Calculated properties

La2CoS (space group Cmcm) by r2SCAN+rVV10 (remark: metallic, and in good metals electrons carry most of the heat) → K/μ 1.96, longitudinal sound velocity 4.12 km s⁻¹, shear wave velocity 2.27 km s⁻¹, average elastic wave velocity v_m 2.53 km s⁻¹, Θ_D 256 K, κ_min 0.56 W/m·K
Rb₆SrBr₈ (rubidium strontium bromide) (space group R3̄) by HSE06 → computed direct band gap 5.35 eV, computed band gap in the presence of spin-orbit coupling 5.19 eV, computed minimum vertical band gap in the presence of SOC 5.19 eV
Mg-Zr-Pd compound Mg₃ZrPd₄ (space group P4/mmm) by r2SCAN → formation energy per atom -0.69 eV per atom
Cs₂RbHg₂F₇ (cesium rubidium mercury fluoride) (space group I4/mmm) by HSE06 → computed direct band gap 4.72 eV, computed band gap in the presence of spin-orbit coupling 2.95 eV, computed minimum vertical band gap in the presence of SOC 4.59 eV